Compound	Space group	Theory	Result
BeSe2TeZn2	P3m1	DFT-r2SCAN	ΔEf -0.71 eV per atom
MgCdSe2	P-6m2	DFT (LDA)	V/N 25.5 Å³ per atom
Hg3PbTe4	Pm-3m	DFT-PBEsol	ΔEf -0.12 eV per atom
CsP2TlZn2	P-3m1	DFT-HSE06	calculated E_gap 0.97 eV